First-principles data

Within HSE06 on r2SCAN+rVV10 geometries, zinc blende AlN (stress-free) (remark: not checked against measurements) is found to have a total energy difference with respect to the wurtzite phase of 52.3 meV per formula unit.
GaN with dual cation substitution by Ca (16.7%) and Ge (16.7%) in the layered-hexagonal (h-BN-type) phase, layers held planar (zero pressure, one Ga32Ca8Ge8N48 SQS) was studied in DFT (r2SCAN) (remark: not checked against measurements), where its total energy difference with respect to the wurtzite phase equals 402.3 meV per formula unit.
Within DFT (PBEsol), (Be, O)-codoped AlN in the layered hexagonal structure (buckling fixed at zero, 4.17% cation and 4.17% anion substitution, respectively) (zero pressure, one Al46Be2N46O2 SQS) (remark: not checked against measurements) is found to have a total energy difference with respect to the wurtzite phase of 189.6 meV per formula unit.
Al0.67Sc0.33N in the NaCl (B1) structure containing 16.7% lanthanum on the metal sites (zero pressure, one Al24Sc16La8N48 SQS) was studied in DFT-LDA (remark: the same calculation in r2SCAN+rVV10 missed its lab check), where its total energy difference with respect to the wurtzite phase equals 122.8 meV per formula unit.
layered hexagonal (held flat) GaN with Ca on 16.7% of the cation sites and Si on 16.7% of the cation sites (stress-free, one quasi-random Ga32Ca8Si8N48 cell) was studied in HSE06 on r2SCAN+rVV10 geometries (remark: not checked against measurements), where its total energy difference with respect to the wurtzite phase equals 419.9 meV per formula unit.
Within HSE06 on r2SCAN+rVV10 geometries, zinc and silicon co-doped zinc blende AlN, 16.7 at.% Zn and 16.7 at.% Si on the cation sublattice (zero pressure, one Al32Zn8Si8N48 SQS) (remark: not checked against measurements) is found to have a total energy difference with respect to the wurtzite phase of 5.1 meV per formula unit.
rock salt-type AlN:Ca,Ge (8.33% Ca, 8.33% Ge, relative to all cations) (zero pressure, one Al40Ca4Ge4N48 SQS) was studied in DFT-LDA (remark: the same calculation in r2SCAN+rVV10 missed its lab check), where its total energy difference with respect to the wurtzite phase equals 241.9 meV per formula unit.
ZnO with dual cation substitution by Na (4.17%) and Sc (4.17%) in the layered-hexagonal (h-BN-type) phase, layers held planar (zero pressure, one Zn44Na2Sc2O48 SQS) was studied in DFT (PBEsol) (remark: not checked against measurements), where its total energy difference with respect to the wurtzite phase equals 94.0 meV per formula unit.
Within DFT (r2SCAN), zb-Al0.75Sc0.25N:Lu with Lu on 2.08% of cation sites (zero pressure, one Al35Sc12LuN48 SQS) (remark: not checked against measurements) is found to have a total energy difference with respect to the wurtzite phase of 105.4 meV per formula unit.
Within DFT (r2SCAN), Si-doped rocksalt Al0.67Sc0.33N with Si on 12.5% of cation sites and charge-compensating cation vacancies on 4.17% (zero pressure, one Al24Sc16Si6N48 SQS) (remark: the same calculation in r2SCAN+rVV10 missed its lab check) is found to have a total energy difference with respect to the wurtzite phase of 204.3 meV per formula unit.
oxygen-deficient layered hexagonal Zn0.67Mg0.33O (no buckling allowed) with Na at a cation fraction of 4.17% compensated by vacancies at 2.08% of the oxygen positions (zero pressure, one Zn30Mg16Na2O47 SQS) was studied in DFT (PBEsol) (remark: not checked against measurements), where its total energy difference with respect to the wurtzite phase equals 39.4 meV per formula unit.
zinc blende Ga0.75Sc0.25N with Al on 8.33% of the cation sites (stress-free, one quasi-random Ga32Sc12Al4N48 cell) was studied in r2SCAN+rVV10 (remark: not checked against measurements), where its total energy difference with respect to the wurtzite phase equals 53.4 meV per formula unit.
zinc and silicon co-doped zinc blende GaN, 25 at.% Zn and 25 at.% Si on the cation sublattice (zero pressure, one Ga24Zn12Si12N48 SQS) was studied in DFT (r2SCAN) (remark: not checked against measurements), where its total energy difference with respect to the wurtzite phase equals 0.0 meV per formula unit.
Within DFT-LDA, Y-doped AlN in the planar-constrained layered hexagonal phase (16.7% cation substitution, dopants sequentially filling neighboring (0001) planes) (unstrained Al40Y8N48 supercell) (remark: not checked against measurements) is found to have a total energy difference with respect to the wurtzite phase of 195.4 meV per formula unit.
Within DFT (PBEsol), zinc blende GaN with Sb on 8.33% of the cation sites (stress-free, one quasi-random Ga44Sb4N48 cell) (remark: not checked against measurements) is found to have a total energy difference with respect to the wurtzite phase of 13.3 meV per formula unit.
Within DFT (r2SCAN), zinc blende AlN with Er on 16.7% of the cation sites (stress-free, one quasi-random Al40Er8N48 cell) (remark: not checked against measurements) is found to have a total energy difference with respect to the wurtzite phase of 78.4 meV per formula unit.
rock-salt Al0.67Sc0.33N with 6.25% of the cations replaced by Be and 2.08% of the N atoms removed for charge neutrality (zero pressure, one Al29Sc16Be3N47 SQS) was studied in r2SCAN+rVV10 (remark: this method missed its lab check), where its total energy difference with respect to the wurtzite phase equals 110.2 meV per formula unit.
Within DFT-LDA, the layered hexagonal polymorph of AlN (kept unbuckled) with boron on 16.7% of all metal sites and every other basal plane left dopant-free (unstrained Al40B8N48 supercell) (remark: not checked against measurements) is found to have a total energy difference with respect to the wurtzite phase of 284.6 meV per formula unit.
Within r2SCAN+rVV10, GaN in the NaCl (B1) structure containing 50% lutetium on the metal sites (zero pressure, one Ga24Lu24N48 SQS) (remark: this method missed its lab check) is found to have a total energy difference with respect to the wurtzite phase of 222.7 meV per formula unit.
zb-Al0.75Sc0.25N:La with La on 16.7% of cation sites (zero pressure, one Al28Sc12La8N48 SQS) was studied in HSE06 on r2SCAN+rVV10 geometries (remark: not checked against measurements), where its total energy difference with respect to the wurtzite phase equals 88.7 meV per formula unit.
Within DFT (r2SCAN), layered hexagonal (held flat) AlN with Li on 4.17% of the cation sites and V on 4.17% of the cation sites (stress-free, one quasi-random Al44Li2V2N48 cell) (remark: not checked against measurements) is found to have a total energy difference with respect to the wurtzite phase of 170.3 meV per formula unit.
Within DFT (r2SCAN), layered hexagonal (held flat) GaN with Mg on 12.5% of the cation sites and Zr on 12.5% of the cation sites (stress-free, one quasi-random Ga36Mg6Zr6N48 cell) (remark: not checked against measurements) is found to have a total energy difference with respect to the wurtzite phase of 283.1 meV per formula unit.
zb-AlN:Y with Y on 50% of cation sites (zero pressure, one Al24Y24N48 SQS) was studied in DFT-LDA (remark: not checked against measurements), where its total energy difference with respect to the wurtzite phase equals 159.4 meV per formula unit.
zinc blende AlN with B on 8.33% of the cation sites (stress-free, one quasi-random Al44B4N48 cell) was studied in HSE06 on r2SCAN+rVV10 geometries (remark: not checked against measurements), where its total energy difference with respect to the wurtzite phase equals 49.5 meV per formula unit.